DFT results

Lu3ZrSe4 (space group Pm-3m), on the lattice of Lu3ZrS4 by r2SCAN -> average nearest-neighbour interatomic distance 2.665 Å, mean Se-site bond distance (CN = 6) 2.665 Å
monoclinic Co2PdNiGe4 (space group Pm), cell parameters taken from Pt2PdNiGe4 by PBEsol -> average nearest-neighbour interatomic distance 2.412 Å, mean Co-site bond distance (CN = 10) 2.650 Å